DFT results

Rb3Ta3O12B2 in P-62m | r2SCAN shifted to the HSE06 gap | real part of the refractive index at 589 nm with the electric field perpendicular to c 1.97 | real part of the refractive index for E ∥ c at 589 nm 2.00
Y-Mg-Ag-Al compound Y4MgAgAl2 in R-3m | DFT (r2SCAN) | average Bader volume of Y 18.6 Å³ | average Bader volume of Mg 14.2 Å³ | average Bader volume of Ag 30.2 Å³ | average Bader volume of Al 38.8 Å³
N2H8SeBr6 in Fm-3m | r2SCAN+rVV10 | formation energy per atom -0.5 eV atom⁻¹
Ca2MoO4 (calcium molybdenum oxide) in Pbca | r2SCAN+U | net magnetic moment μ 0.0 μB/atom